Q: What does HSE06@PBE give for Ge$_{3}$Si$_{3}$N$_{8}$ [Pm, monoclinic]?
A: The calculated widest gap in the density of states around E$_{F}$ is 4.885 eV and the calculated E$_{gap}$ (HOMO-LUMO) is 4.885 eV.

Task: estimate the DFT-PBE result for beta-MoGe2 [I4/mmm].
Answer: formation enthalpy -0.16 eV per atom

Task: estimate the DFT-PBEsol result for TaSiC2 [P63mc].
Answer: lowest zone-centre optic mode frequency (negative when imaginary) 65.28 cm^-1

Task: estimate the RPBE result for the (100) surface plane of YMnAs$_{2}$ [P4/nmm, tetragonal] (7.7 Å film).
Answer: net spin moment 0.57 μB per atom

Q: What does PBE0@PBE give for a two-dimensional (2D) nanosheet of WMoS$_{3}$Se [Cm, monoclinic] (1 layer)?
A: The calculated minimum direct band gap is 3.041 eV.

Q: What does DFT-PBE give for Ba$_{2}$MnSnO$_{6}$ [P-3m1, trigonal]?
A: The V/N is 15.8 Å3/atom.

Task: estimate the r²SCAN+rVV10 result for a Pb$_\text{In}$ center (site 2 of 2) in In$_{2}$Ga$_{3}$As$_{5}$ [Cm, monoclinic] (1 in 6) (remark: doubtful).
Answer: energy of substitution 1.54 eV

Task: estimate the DFT-PBE result for the (110) surface plane of MgZnO$_{2}$ [P4/mmm, tetragonal] (4.3 Å film).
Answer: electron affinity 3.48 eV

Q: What does PET-MAD-S 1.6 (machine-learned potential) give for 4H-SiC?
A: The formation enthalpy is -0.34 eV per atom.
As measured, it has a formation enthalpy of -66.6 kJ/mol (4H).

Task: estimate the PET-MAD-S 1.6 (machine-learned potential) result for HfPb$_{2}$Si$_{3}$N$_{8}$ [C2, monoclinic].
Answer: bulk modulus B 149 GPa

Task: estimate the DFT-PBEsol result for a Cu$_\text{Si}$ center (14-fold site) in ZrTiGe$_{2}$Si$_{2}$ [C2, monoclinic] (1 in 12).
Answer: length of lattice vector a 5.020 Å, b 8.559 Å, lattice parameter c 5.094 Å, mean distance between the dopant and its 14 nearest neighbours 2.910 Å and relative variation of the volume per atom 0.249 %

Task: estimate the DFT-PBE result for the (110) surface of MnP-type MoAs [Pnma] (8.9 Å film).
Answer: mean density of states in a window of roughly ±0.2 eV centred on E$_{F}$ 0.682 states/eV per atom